{"compound": "YF3(101)/NiAl(111) interface", "method": "r²SCAN+rVV10", "remark": "this method missed its lab check", "static permittivity of the film's bulk crystal along the normal": 11.8, "electronic permittivity of the film's bulk crystal along the normal": 2.56}
{"compound": "Ga_Si at the WSi2(110)/Si(001) interface", "system": "1.12×10¹⁴ atoms/cm²", "method": "r2SCAN meta-GGA", "remark": "an idealized interface; this method failed its lab check", "energy relative to the main interface site (in place of Si, in the interior of WSi2) [eV]": 0.83}